compound, system, functional, remark, result
bare (101)-oriented anatase TiO2 substrate, "ordered monolayer of the thiol C11H24S (R-SH → RS* + H*, R = undecyl, H* on a surface anion), coverage 3.45 molecules nm⁻², 2 per surface cell", BEEF-vdW on rev-vdW-DF2 geometries, "this kind of calculation missed its lab check; such changes were mostly too negative; protons moved, so the layer isn't quite the equation's product", "vacuum level shift ΔE_vac on coating, excluding band bending -1.06 eV"
bare monoclinic HfO2(-111), "ordered monolayer of the carboxylic acid C7H6O2 (R-COOH → RCOO* + H*, R = phenyl, H* on a surface anion), 2.29 molecules per nm², 1 per cell", rev-vdW-DF2, this kind of calculation missed its lab check; such changes were mostly too negative, "vacuum level shift ΔE_vac on coating, excluding band bending -1.87 eV"
pristine α-Al2O3(0001), "ordered monolayer of the thiol C11H25NS (R-SH → RS* + H*, R = 11-aminoundecyl, H* on a surface anion), coverage 3.41 molecules nm⁻², 2 per surface cell", r²SCAN+rVV10 on rev-vdW-DF2 geometries, this kind of calculation missed its lab check; such changes were mostly too negative, "vacuum level shift ΔE_vac on coating, excluding band bending 1.44 eV"
(0001) face of bare ruthenium, "ordered monolayer of the phosphonic acid C6H7O3P (R-PO(OH)2 → RPO3H* + ½ H2, R = phenyl), coverage 3.97 molecules nm⁻², 2 per surface cell", BEEF-vdW on rev-vdW-DF2 geometries, this kind of calculation missed its lab check; such changes were mostly too negative, change in work function after coating (Δφ) -2.46 eV
bare Cu(100), "ordered monolayer of the thiol C10H5F17S (R-SH → RS* + ½ H2, R = 1H,1H,2H,2H-perfluorodecyl), 3.16 molecules per nm², 1 per cell", r²SCAN+rVV10 on rev-vdW-DF2 geometries, this kind of calculation missed its lab check; without the metal adatoms that real thiolates bind; such changes were mostly too negative, change in work function after coating (Δφ) 0.14 eV
(0001) plane of low quartz (α-SiO2) with a silanol number of 9.7 OH/nm² (all geminal), "ordered monolayer of the aminosilane C16H34F3NSi (O-H* + R-SiMe2(NMe2) → O-SiMe2R* + HNMe2, R = 12,12,12-trifluorododecyl), coverage 1.95 molecules nm⁻², 2 per surface cell", BEEF-vdW on rev-vdW-DF2 geometries, this kind of calculation missed its lab check; such changes were mostly too negative, "vacuum level shift ΔE_vac on coating, excluding band bending -0.10 eV"
bare TiN(100), "ordered monolayer of the amine C12H27N (R-NH2 → RNH2*, R = dodecyl), 3.74 molecules per nm², 1 per cell", r²SCAN+rVV10 on rev-vdW-DF2 geometries, this kind of calculation missed its lab check; such changes were mostly too negative, change in work function after coating (Δφ) -1.60 eV
bare monoclinic WO3(001), "ordered monolayer of the phosphonic acid C12H11O3P (R-PO(OH)2 → RPO3H* + H*, R = biphenyl-4-yl, H* on a surface anion), 3.69 molecules per nm², 2 per cell", r²SCAN+rVV10 on rev-vdW-DF2 geometries, "this kind of calculation missed its lab check; such changes were mostly too negative; protons moved, so the layer isn't quite the equation's product", "vacuum level shift ΔE_vac on coating, excluding band bending -2.22 eV"
(111) face of bare gold, "ordered monolayer of the thiol C11H25NS (R-SH → RS* + ½ H2, R = 11-aminoundecyl), coverage 3.92 molecules nm⁻², 2 per surface cell", r²SCAN+rVV10 on rev-vdW-DF2 geometries, this kind of calculation missed its lab check; without the metal adatoms that real thiolates bind; such changes were mostly too negative; without the herringbone reconstruction, change in work function after coating (Δφ) -1.06 eV
"Si(111), with one H on each top Si atom", "ordered monolayer of the alkene C20H40 (Si-H* + R-CH=CH2 → Si-CH2CH2R*, R = octadecyl), 3.91 molecules per nm², 2 per cell", BEEF-vdW on rev-vdW-DF2 geometries, this kind of calculation missed its lab check; such changes were mostly too negative, "vacuum level shift ΔE_vac on coating, excluding band bending -0.75 eV"
(111) face of bare silver, "ordered monolayer of the thiol C2H6S (R-SH → RS* + ½ H2, R = ethyl), coverage 3.97 molecules nm⁻², 2 per surface cell", optB88-vdW on rev-vdW-DF2 geometries, this kind of calculation missed its lab check; without the metal adatoms that real thiolates bind; such changes were mostly too negative; noisy by about 0.05 eV, change in work function after coating (Δφ) -0.56 eV
(110) face of bare molybdenum, "ordered monolayer of the thiol C11H24S (R-SH → RS* + ½ H2, R = undecyl), coverage 4.09 molecules nm⁻², 2 per surface cell", optB88-vdW on rev-vdW-DF2 geometries, this kind of calculation missed its lab check; such changes were mostly too negative; noisy by about 0.05 eV, change in work function after coating (Δφ) -1.83 eV
(110) face of bare tungsten, "ordered monolayer of the thiol C12H10S (R-SH → RS* + ½ H2, R = biphenyl-4-yl), coverage 3.54 molecules nm⁻², 1 per surface cell", optB88-vdW on rev-vdW-DF2 geometries, this kind of calculation missed its lab check; such changes were mostly too negative; noisy by about 0.05 eV, change in work function after coating (Δφ) -1.45 eV
bare rutile SnO2(110), "ordered monolayer of the thiol C12H26S (R-SH → RS* + H*, R = dodecyl, H* on a surface anion), coverage 3.11 molecules nm⁻², 2 per surface cell", BEEF-vdW on rev-vdW-DF2 geometries, this kind of calculation missed its lab check; sensitive to the slab's thickness; such changes were mostly too negative, "vacuum level shift ΔE_vac on coating, excluding band bending -1.36 eV"
(0001) face of bare cobalt, "ordered monolayer of the phosphonic acid C12H27O3P (R-PO(OH)2 → RPO3* + H2, R = dodecyl), coverage 4.76 molecules nm⁻², 1 per surface cell", rev-vdW-DF2, this kind of calculation missed its lab check; such changes were mostly too negative, change in work function after coating (Δφ) -1.86 eV
bare m-ZrO2(-111) surface, "ordered monolayer of the phosphonic acid C8H19O3P (R-PO(OH)2 → RPO3H* + H*, R = octyl, H* on a surface anion), coverage 2.25 molecules nm⁻², 1 per surface cell", BEEF-vdW on rev-vdW-DF2 geometries, "this kind of calculation missed its lab check; such changes were mostly too negative; protons moved, so the layer isn't quite the equation's product", "vacuum level shift ΔE_vac on coating, excluding band bending -0.99 eV"